- AgAuSe (1 1 -2) (C2/m, monoclinic): DFT-r2SCAN surface energy 0.33 J/m²
- Mg<sub>13</sub>Mn<sub>17</sub>O<sub>48</sub> (P-1, triclinic): r²SCAN+U shear modulus 49 GPa, Young's modulus 131 GPa
- Pb9TiO11 (P4), (001) surface: r²SCAN+rVV10 surface energy 0.20 J/m²
- C<sub>2</sub>CuTi<sub>3</sub> MAX phase: DFT-r2SCAN shear modulus 49 GPa, Young's modulus 133 GPa